DFT results

gas-phase reaction CFI3⁻ → CI3 + F⁻ by ωB97M-V//ωB97X-D3(BJ) (remark: not checked against measurements) => D(0 K) 2.83 eV
gas-phase dissociation RuMeF3⁻ → RuMeF2 + F⁻ by ωB97M-V//ωB97X-D3(BJ) (remark: not checked against measurements) => D(0 K) 3.08 eV
gas-phase dissociation AlMe2(OPh)⁺ → AlMe(OPh) + CH3⁺ by ωB97M-V//ωB97X-D3(BJ) (remark: not checked against measurements) => D(0 K) 5.62 eV
anion dissociation (BFBr2⁻ → BBr2⁻ + F, gas phase) by ωB97M-V//ωB97X-D3(BJ) (remark: not checked against measurements) => D(0 K) 5.82 eV